The point defect Ga_Al in AlCu₄Sc (space group F4̄3m, no. 216) (1 out of 4) was studied in r2SCAN meta-GGA, where its a equals 6.890 Å, its avg. dopant–NN distance (16 neighbors) equals 2.893 Å and its change in average atomic volume equals -0.119 %.
The neutral point defect Ni_Sn (next to 7 Ni) in Sn₈Ni₇ (space group P2/m, no. 10) (supercell size: 30 atoms, chemical potential limit: Ni-rich) was studied in HSE06 hybrid DFT (remark: doubtful: it includes the strain energy of another functional's geometry), where its formation energy equals 1.5 eV.
Within BEEF-vdW, the point defect Ag_Au in GaAu₂Ba₅ (space group Fmmm, no. 69) (1 out of 8) is found to have a mean density of states in a window of roughly ±0.4 eV centred on E_F of 1.047 states/eV per atom.
Within DFT (PBEsol), Lu substituting for V in VPt3 (space group Pm-3m) (1 in 8) is found to have a ΔE_sub of -2.1 eV.
A sheet of W2ReS5Se (space group Cm) (1 layer) was studied in rev-vdW-DF2, where its formation energy equals -0.6 eV atom⁻¹.
The (100) surface of ZnBeS₂ (space group Pna2₁, no. 33) (6.2 Å thick film) was studied in DFT-LDA, where its CBM depth below vacuum equals 3.4 eV.
Cr₂NbS₆ (space group C2/m, no. 12) was studied in r²SCAN+rVV10, where its formation energy equals -1.0 eV atom⁻¹.
Within r2SCAN meta-GGA, a neutral Ag vacancy in Ba2AgZn4Ge3 (space group P-4m2) (40-atom cell) is found to have a mean outward relaxation of the nearest neighbours around the defect of -0.088 Å and a largest displacement of a host atom of 0.104 Å.
Ti₄Pb₂O₉ClF (space group Cm, no. 8) was studied in r2SCAN meta-GGA, where its density equals 5.754 g/cm³, its average distance from each atom to its closest neighbor equals 2.013 Å, its a equals 15.68 Å, its b-axis lattice constant equals 3.786 Å, its unit-cell parameter c equals 10.70 Å and its conventional unit-cell parameter β equals 133.0 °.
Nb₄Ta₃C₂N₅ (space group P3m1, no. 156) was studied in mBEEF, where its mean density of states in a window of roughly ±0.4 eV centred on E_F equals 0.361 states/eV per atom.
Within PBEsol+U, the point defect Ni_Pd (10-fold site) in a sheet of SnPd₅Se₂ (1 out of 20) is found to have a theoretical HOMO-LUMO gap of 0.000 eV.
Within HSE06 hybrid DFT, Pb substituting for Ge in GeCu2O4 (space group C2/c) (1 in 4) is found to have a theoretical largest energy gap near the Fermi level of 1.795 eV, a theoretical HOMO-LUMO gap of 1.795 eV, a total spin magnetic moment of the cell of 0.000 Bohr magnetons and a maximum site-projected spin moment of 0.764 Bohr magnetons.
RbNaCdO2 (space group C2/c) was studied in SCAN+rVV10, where its hole effective mass m_h* harmonically averaged over directions equals 1.361 m₀.
The neutral point defect v_Y (site 3 of 3) in Y₈S₇ (space group I4/mmm, no. 139) (30 atoms/cell) was studied in HSE06 hybrid DFT, where its theoretical HOMO-LUMO gap equals 0.000 eV.
Within r2SCAN meta-GGA, the point defect Cd_In (5-fold site) in In₂Au₂Ca (space group P1̄, no. 2) (1 out of 12) is found to have a ΔE_sub of 0.2 eV.
Within r2SCAN meta-GGA, the (110) surface of Ni₈Ru (space group I4/mmm, no. 139) (10.5 Å thick film) is found to have an average distance from each atom to its closest neighbor of 2.434 Å, a film thickness measured between the outermost atomic centers of 8.792 Å and a shortest nearest-neighbor distance of 2.404 Å.